Computed values

## RbAuCl2 (space group No. 12)
r2SCAN+rVV10 results
formation energy from the elements: -1.3 eV/atom

## YCo4Ni8 (space group No. 139)
DFT (r2SCAN) results
formation energy from the elements: -0.1 eV/atom